Computed values

Li<sub>2</sub>C<sub>5</sub>O<sub>5</sub>·2H<sub>2</sub>O (#15) was studied in r2SCAN and r2SCAN+rVV10, where its ε(0) equals 6.2. Within r2SCAN and HSE06, marcasite LiO<sub>2</sub> is found to have an ε(0) of 6.7. Within r²SCAN, LiPF<sub>6</sub> (#148) is found to have an ε(0) of 5.0. Within r²SCAN, La2GaAlO6 (C2/m) is found to have an ε(0) of 26.9.